Calculated properties

compound, symmetry, system, method, remark, result
zinc-blende GeSi, F-43m, "Sn on Ge's site, ordered model, neutral, 1e20 defects/cm³", HSE06 (partly with r²SCAN force constants) + T-matrix and Boltzmann transport, "the same calculation in r2SCAN missed its lab check; the real, disordered material conducts heat much less well", relative decrease in lattice thermal conductivity κL at room temperature 44 %; excess thermal resistivity at room temperature 5.9 m K/kW
alpha-quartz silicon dioxide, P3_221, "interstitial copper atom (Cu_i), in its lowest form at each charge", DFT (r2SCAN), not checked against measurements, "minimum principal component of the elastic dipole tensor, charge state +1, Fermi level at the valence band maximum (positive for expansion) 0.8 eV; median eigenvalue of Pij for q = +1 and EF = Ev (positive = lattice expansion) 1.2 eV; P1 in the +1 charge state for EF = Ev (elastic dipole principal values ordered P1 ≥ P2 ≥ P3, positive for dilatation of the crystal) 3.7 eV"
amorphous Al2O3 with 7.2 OH per nm², -, "reaction [C4H12NSi]* + Mo(CO)6 → [C4H12NSi]Mo(CO)5* + CO at a full inhibitor layer of bis(dimethylamino)dimethylsilane (bound by SiMe2(NMe2)2 + H* → SiC4H12N* + C2H7N; 1.8 per nm²), less one molecule per cell,, 1.11 nm² cell, gas at 10 Pa", transition-state theory on r²SCAN+rVV10, not checked against measurements; one patch of a glass that a learned potential made; the slab has a lower form; with estimated vibrations, "log10 of the first-order pre-exponential factor for reaction of the adsorbed species in s⁻¹ at 250 °C 12.1; lg(k/s⁻¹) for the reaction starting from the adsorbed state, 250 °C -3.2"
bare Ru(0001) slab, -, "Hf(NO3)4 adsorbed on a full inhibitor layer of acetic acid (bound by AcOH → C2H3O2* + ½ H2; 7.6 per nm²), 1.57 nm² cell, gas at 10 Pa", transition-state theory on rev-vdW-DF2//r²SCAN+rVV10, "not checked against measurements; the adsorbed precursor is ionized, so this holds only at about one per cell; with estimated vibrations", "log10 of the equilibrium fractional coverage by the intact molecule at 250 °C, ignoring reactions -6.6"
bare a-HfO2, -, surface Hf atom (bonded to 7 O; 2.2 Å below the surface's top heavy atom; one of 2 alike), PBEsol ΔSCF on r²SCAN+rVV10 geometries, "its lab check passed, but had no case like this; one small patch, and a learned potential made the glass; its calibration, in a metal, may not carry over; less sure for a transition metal in a compound", hafnium 4f7/2 ionisation energy referred to the vacuum level and calibrated against one measured line 21.68 eV
gas-phase oxidative addition CuCp + Si2H6 → Cu(SiH3)2Cp, -, -, CCSD(T)//ωB97X-D3(BJ), "the same calculation in ωB97M-V missed its lab check on activation energies; its basis overbinds saddles with such heavy atoms, so the barrier is probably too low", activation enthalpy ΔH‡ at 298 K for the singlet pathway from isolated reactants -104.4 kJ/mol
a-InGaZnO4 obtained at a quenching rate of 270 K ps⁻¹, -, "O atom (bonded to 3 In and 1 Zn; 3.87 Å from the defect) at interstitial H (charge -1; as a hydroxyl; nearest metals Zn at 2.2 Å, Zn at 2.3 Å, In at 2.5 Å, In at 2.6 Å and In at 2.7 Å)", DFT (r2SCAN), "not checked against measurements; a learned potential made the glass; metals trap two of the electrons, and in HSE06 such forms are almost never as stable as charge +1; includes a lasting rearrangement of the glass; without the cell's charged background, about 0.2 eV higher per unit of positive charge; with the core hole its sign may differ", "O 1s binding energy shift in the initial-state approximation, relative to the O mean in the pristine film -0.04 eV; initial-state oxygen 1s core-electron binding energy minus that of the same atom without the defect -0.33 eV"
LaAl, Cmcm, "r2SCAN structure, axes c < b < a", HSE06 + Boltzmann transport with a constant mean free path, the same calculation in r2SCAN missed its lab check; so anisotropic that a polycrystal's value can lie far from the mean, ordinary Hall effect (OHE) coefficient in a weak a-axis magnetic field at 295 K (negative for electrons) -12.8 ×10⁻¹⁰ m³/C; low-field Hall coefficient R0 for H ∥ b at T = 295 K 17.1 ×10⁻¹⁰ m³/C; normal Hall coefficient at 295 K in a weak magnetic field parallel to c (negative for n-type conduction) -21.0 ×10⁻¹⁰ m³/C; directionally averaged low-field Hall coefficient R0 at T = 295 K -5.58 ×10⁻¹⁰ m³/C
amorphous In-Ga-Zn oxide (In:Ga:Zn = 5:1:3), -, "In atom (bonded to 6 O at 2.11 to 2.37 Å), defect-free, quenched sample 1", HSE06 on r²SCAN geometries, "such values missed their lab check, which had only other elements; a learned potential made the glass", quadrupole coupling constant C_Q of ¹¹⁵In 228 MHz
L12 Al3Sc Σ5 (210)[001] symmetric tilt boundary with Ti replacing Al, -, 2.68 solute atoms per nm², DFT (LDA), the functionals differ on the solute's moment, magnetic moment at the Ti solute site 0.14 μB
SiHI2* dissociation to SiHI* + I* on Si-terminated IrSi(011) (cell axes ordered b < a < c), -, -, harmonic transition-state theory on r²SCAN+rVV10//rev-vdW-DF2, the same calculation in rev-vdW-DF2 missed its lab check on barriers, "base-10 logarithm of the forward reaction rate constant in s⁻¹ at 200 °C 11.9; base-10 logarithm of the forward reaction rate constant in s⁻¹ at 300 °C 12.0; base-10 logarithm of the forward reaction rate constant in s⁻¹ at 400 °C 12.1; log10 of the site-normalized backward rate constant in s⁻¹ at unit coverages, 300 °C 7.7"
ion-pair production in the gas phase (e + HfCl3(NCO) → HfCl2(NCO)⁺ + Cl⁻ + e), -, -, r²SCAN-D4//ωB97X-D3(BJ), not checked against measurements, thermochemical onset at 0 K 9.27 eV
gas-phase abstraction Ru(dmbd)(CO)3 + H → Ru(CH3C(CH2)C(CH2)CH2)(CO)3 + H2, -, "dmbd: 2,3-dimethylbutadiene", transition-state theory with Eckart tunneling on ωB97M-V//ωB97X-D3(BJ), not checked against measurements, "log₁₀ reaction probability per collision (100 °C, high-pressure limit) -6.6; log₁₀ reaction probability per collision (200 °C, high-pressure limit) -5.8; log₁₀ reaction probability per collision (300 °C, high-pressure limit) -5.2; log₁₀ reaction probability per collision (400 °C, high-pressure limit) -4.7"
gaseous PH2(OSiMe3), -, name: (trimethylsiloxy)phosphine, ωB97X-D3(BJ), -, Hirshfeld charge q(P) 0.15 e; Hirshfeld charge of each terminal hydrogen attached directly to the central phosphorus -0.02 e; Hirshfeld charge on the trimethylsiloxo ligand -0.11 e
aqueous [Ti(C2H5O2)(OH)3], -, "distorted trigonal bipyramidal, singlet, ligand bound by 1 alcohol O and 1 alcohol OH, protonated at coordinated alcohol O; ligand, in any protonation state: ethylene glycol", B3LYP-D4/C-PCM with no outer waters, -, maximum harmonic vibrational wavenumber 3806 cm^-1
"wz-AlN:Mg,Mo with 12.5% Mg and 4.17% Mo as percentages of all cation sites", -, "stress-free, one quasi-random Al40Mg6Mo2N48 cell, uniform polarization reversal through the layered hexagonal structure", DFT (r2SCAN), the same calculation in r2SCAN+rVV10 missed its lab check; real films switch at far lower fields, "intrinsic coercive field for forward switching, from the steepest slope of the energy path 21.2 MV/cm; backward intrinsic coercive field (maximum-slope estimate from the switching path) 22.0 MV/cm"
Σ41 (540)[001] symmetric tilt grain boundary in bcc W, -, -, DFT (r2SCAN), -, radius of the largest sphere that contains no nucleus 2.03 Å
CH3NCH2* → CH3NCH* + H* on Si-terminated TiSi(210) (b < c < a), -, -, harmonic transition-state theory on r²SCAN+rVV10//rev-vdW-DF2, the same calculation in rev-vdW-DF2 missed its lab check on barriers, "base-10 logarithm of the forward reaction rate constant in s⁻¹ at 200 °C 5.9; base-10 logarithm of the forward reaction rate constant in s⁻¹ at 300 °C 7.2; base-10 logarithm of the forward reaction rate constant in s⁻¹ at 400 °C 8.1; log10 of the site-normalized backward rate constant in s⁻¹ at unit coverages, 300 °C 8.2; log10 of the reactive sticking probability at 300 °C 0.0"
gas-phase dissociation Rh(Me-amd)(CO)⁻ → Rh(Me-amd)⁻ + CO, -, "Me-amd: N,N'-dimethylacetamidinato", ωB97M-V//ωB97X-D3(BJ), not checked against measurements; a ground state's spin is unsure, ΔE_diss(0 K) 2.93 eV
surface-bound CN on the mixed Al/Rh-terminated (110) plane of RhAl, -, 1.01 nm² cell, optB88-vdW//rev-vdW-DF2, "not checked against measurements; may be far too high, as forms that rebuild the surface were set aside", "mean formation energy per adsorbate at 11.9 per nm², referenced to CH4(g), NH3(g) and H2(g) 3.08 eV; mean formation energy per adsorbate at 13.8 per nm², referenced to CH4(g), NH3(g) and H2(g) 3.54 eV"
gas-phase reaction AlH2F → AlH2 + F, -, -, CCSD(T)//PBE0-D3(BJ), not checked against measurements, bond-breaking enthalpy at 298 K 663.0 kJ/mol
cubic zinc-blende AlN with 16.7% of the cations substituted by Ca and 8.33% by Ta, -, "stress-free, one quasi-random Al36Ca8Ta4N48 cell", DFT (LDA), not checked against measurements, a-axis length 4.506 Å
"slab model of the orthorhombic Pca21 Hf0.5Zr0.5O2 (111) surface (free-standing, 3 cation layers)", -, "polar axis c, Hf and Zr in alternate planes, with 4 × (O replaced by 2 F) on each face per 45 Å² cell", r²SCAN+rVV10, not checked against measurements; it may have no barrier to the lower form; only metastable; the k-mesh can miss a band edge, "electron affinity from the bulk CBM at the positive polar surface 4.62 eV; electron affinity χ of the negatively poled surface, referenced to the bulk conduction band minimum 4.45 eV"
3-atom Rh cluster on the unpassivated (001) surface of β-Mo2N-type tetragonal W2N, -, "lowest form found, including any reaction with the surface", DFT (PBEsol), "the same calculation in r2SCAN+rVV10 missed its lab check; it reacts with the surface, and a lower structure may well be missing; the surface is metastable, as it has a lower form", Eb = [n E_adatom/slab − E_cluster/slab − (n − 1) E_slab]/n 0.08 eV; excess energy per atom relative to the bulk metal -0.20 eV; cluster binding energy per atom with respect to atoms in vacuum (> 0 if bound) 6.87 eV
gaseous MgCp(NHMe)⁻, -, "doublet, anion of: (cyclopentadienyl)(methylamido)magnesium", ωB97X-D3(BJ), the ion is at best metastable, shortest center-to-ligand Mg-C distance 2.452 Å; largest Mg–C separation between centre and ligand 2.474 Å; d(Mg–N) 1.956 Å; Cp–Mg–N bond angle 127 deg
pristine m-ZrO2(-111), -, "ordered monolayer of the alcohol C12H26O (R-OH → RO* + H*, R = dodecyl, H* on a surface anion), 4.51 molecules per nm², 2 per cell", BEEF-vdW on rev-vdW-DF2 geometries, "not checked against measurements; protons moved, so the layer isn't quite the equation's product", energy of reaction per attached molecule starting from the unfunctionalised substrate and the gas (negative if downhill) -1.51 eV
the reaction Ir(acac)(CO)2(g) + 6 O2(g) → Ir(s) + 7 CO2(g) + 3/2 H2(g) + 2 H2O(g), -, acac: acetylacetonate, ωB97M-V with measured sublimation enthalpies, this method missed its lab check, ΔH(298 K) of reaction -26.09 eV
reactant complex of the gas-phase protolysis Ni(acac)2 + CH3OH → Ni(CH3O)(acac) + Hacac, -, "triplet; Hacac: acetylacetone (enol), acac: acetylacetonate", r²SCAN-D4//ωB97X-D3(BJ) (ωB97X-V for some structures), not checked against measurements; a ground state's spin is unsure, H − H(separated reactants) at 298 K -61.8 kJ/mol
the reactant complex of the gas-phase insertion Al(CH3CH(CH3)O)(CH3)2 + SiCl2 → Al(CH3CH(CH3)O)(SiCl2CH3)(CH3), -, singlet, ωB97X-D3(BJ), -, molar entropy at 298 K and 1 bar referenced to the isolated reactants -196.2 J/(mol K); r(Al–Cl) for the extra bond linking the two reactants 2.19 Å; bond order (Mayer) of the additional Al···Cl bonding interaction between the reactants 0.81; sum of Hirshfeld charges on the atoms of the first reactant 0.12 e
amorphous indium gallium zinc oxide with an atomic ratio of In:Ga:Zn = 4:2:3, -, "O atom (bonded to 1 In and 2 Ga; 3.60 Å from the defect) at interstitial H (charge -1; as H on metal; nearest metals Zn at 1.6 Å, Zn at 2.0 Å, Ga at 2.5 Å, In at 3.2 Å and In at 3.2 Å)", HSE06 on r²SCAN geometries, such values missed their lab check; a learned potential made the glass; usually not the lowest form at this charge, nuclear quadrupole coupling constant C_Q of ¹⁷O -5.03 MHz
NiAl, Pm-3m, "step along [011] on the Al-ended (100) surface, unreconstructed, one layer high, from the vicinal (5 -1 1) surface with terraces 10.1 Å wide, lowest-energy edge termination in PBEsol at midway chemical potentials, whose least coordinated atom is Al with 7 neighbours, with 1 fewer Al atom per period than the crystal and its terraces would have", RPBE on rescaled PBEsol geometries, the same calculation in r2SCAN+rVV10 missed its lab check, step formation energy per period at chemical potentials midway between the elemental limits 143 meV; step line energy at the midpoint of the chemical potential range bounded by the pure elements 34.6 meV/Å; ledge energy per edge period in equilibrium with a pure nickel reservoir -502 meV; ledge energy per edge period in equilibrium with a pure aluminum reservoir 787 meV
non-crystalline Ga-Zn oxide of metal composition Ga:Zn = 1:2, -, "O atom (neighbours Ga at 1.84 Å (which has 3 O), Zn at 1.92 Å (4 O), Zn at 2.16 Å (4 O); 3.21 Å from the defect) at an O vacancy (charge +1; the missing O was bonded to 1 Ga and 3 Zn; nearest metals Ga at 1.6 Å, Zn at 2.3 Å, Zn at 2.4 Å, Zn at 2.5 Å and Ga at 3.5 Å)", HSE06 on r²SCAN geometries, not checked against measurements; a learned potential made the glass; this form is never the stable one in HSE06, contact hyperfine parameter for O-17 -37.0 MHz; smallest-magnitude principal value of the ¹⁷O hyperfine tensor -24.8 MHz; intermediate-magnitude principal component of the oxygen-17 hyperfine interaction -25.0 MHz; ¹⁷O hyperfine coupling Azz (largest-magnitude principal value) -61.2 MHz